Calculated properties

With RPBE//r2SCAN+rVV10, we obtain for the removal of one surface atom as Si(g) on monolayer-H-terminated 4H-SiC(000-1), one H per surface C atom, after adsorbing 12.2 O per nm² (0.98 nm^2 surface supercell) (remark: not checked against measurements; a rebuilt layer, which a real surface needn't reach; an upper bound; on the hexagonally stacked one of this polytype's two terraces) a removal energy (at the easiest site found, with any ligands taken from the surface) of 11.82 eV. Calculations on the removal of one surface atom as SiBr(g) on initially bare Si(111), with adatoms and rest atoms (2×2), after adsorbing 1.3 Br per nm² (1.53 nm² cell) with r2SCAN+rVV10 (remark: not checked against measurements; an upper bound) yield a removal energy (at the easiest site found, with any ligands taken from the surface) of 6.11 eV.